formula  symmetry  case  method  formation energy [eV per atom]
InGaAl3Sb5  R3m  ordering with R3m symmetry, 21% of pairs unlike  PBEsol  -0.09
TaWGe  P-62m  -  PBEsol  -0.19